formula; symmetry; case; method; remark; result; experiment
BaSrCu2S2F2; P4mm, no. 99; shear strain of +2.4% between the [110] and [001] directions; LDA; -; computed smallest direct gap 1.468 eV; -
BaGeO3; R-3; +1% biaxial strain in the (11-20) plane; HSE06; -; computed smallest direct gap 5.288 eV; -
MgS; P6_3mc, no. 186; -; PBEsol; -; computed smallest direct gap 3.316 eV; -
Ge2S3Se; Pm; on the lattice of Hf2S3Se; rVV10; doubtful: the gap is so narrow that the bands may be crossed or inverted; computed smallest direct gap 0.239 eV; -
Sc2GaAlN4; P2/m, no. 10; +2% [100] uniaxial strain; HSE06; -; computed smallest direct gap 2.349 eV; -
wurtzite-stannite Cu2ZnSiS4; -; -0.75% equibiaxial strain in (001); DD-RSH-CAM; -; computed smallest direct gap 3.351 eV; unstrained Cu2ZnSiS4 (wurtz-stannite, Pmn21): smallest direct gap 3.39 eV (single crystal, E perpendicular to c, extrapolated to 0 K, piezoreflectance)
MgBeSn2P2As2; P1, no. 1; -; revTPSS; -; computed smallest direct gap 0.990 eV; -
Al2S2IBr; Cm; +2.4% shear strain between [010] and [100]; MGGAC; -; computed smallest direct gap 2.883 eV; -
GaSc4InN6; P3m1, no. 156; -; HSE06; -; computed smallest direct gap 2.162 eV; -
VNIF3; P-1, no. 2; -; r²SCAN+D3(BJ); -; computed smallest direct gap 1.533 eV; -
HfHgS2; R-3m, no. 166; -; PBEsol; -; computed smallest direct gap 0.464 eV; -
Ca2SnGeS4; P2/m, no. 10; -; PBEsol; -; computed smallest direct gap 1.086 eV; -
Au2Bi2O2SSe; P4mm, no. 99; -; HISS; -; computed smallest direct gap 1.587 eV; -
Mg2AsN3; Cmc2_1, no. 36; at the lattice parameters of Mg2SbN3; evGW@r²SCAN; -; computed smallest direct gap 4.244 eV; -
K3VO4; I-42m, no. 121; -2% equibiaxial strain in (001); HSE06; -; computed smallest direct gap 5.247 eV; -
Na2HfO3; C2/c; -; PBEsol+U; -; computed smallest direct gap 3.551 eV; -
BaSrPBr; R3m; -; HSE06; -; computed smallest direct gap 2.399 eV; -
B4PAsSb2; Amm2; -0.75% biaxial strain in the (010) plane; LDA; -; computed smallest direct gap 0.751 eV; -
Sc2ZnGeN4; I-4; -; HSE06; -; computed smallest direct gap 4.181 eV; -
B5PAsSb3; Imm2, no. 44; pressurized to 1 GPa; HISS+SOC; -; computed smallest direct gap 0.908 eV; -
ZrSnGe2O8; Imm2, no. 44; -; HSE06; -; computed smallest direct gap 3.471 eV; -
K2SeI4; I4/mmm, no. 139; shear strain of +3.38% between the [001] and [110] directions; r²SCAN-L; -; computed smallest direct gap 1.548 eV; -
Ba3Zn2O5; Immm, no. 71; -; HISS; -; computed smallest direct gap 1.875 eV; -
LiNbO2; P63/mmc; -; LDA; -; computed smallest direct gap 1.625 eV; -
NbRu2In; Fm-3m, no. 225; -; HSE06; doubtful; computed smallest direct gap 0.615 eV; -
K3VS2Se2; Cmm2; -; HSE06; -; computed smallest direct gap 2.831 eV; -
CsKNaSb; P-3m1, no. 164; -4.5% [11-20] uniaxial strain, lateral dimensions fixed; DD-r²SCANH; -; computed smallest direct gap 1.433 eV; -
scheelite CaWO4; -; -1% [001] uniaxial strain; RS-DDH; -; computed smallest direct gap 6.697 eV; -
AgCu2PSe4; I-42m, no. 121; -; HSE06; -; "computed smallest direct gap 1.406 eV; hole mass (harmonic mean over directions) 0.314 m_e"; -
Ba6ZrSe5O3; Fmm2, no. 42; -; r²SCAN+D3(BJ)-ATM; -; computed smallest direct gap 2.271 eV; -
Be2Si2PBi3; C2, no. 5; -; rVV10; -; computed smallest direct gap 0.438 eV; -
AgPbIrH6; P3m1, no. 156; -; r²SCAN; -; computed smallest direct gap 2.452 eV; -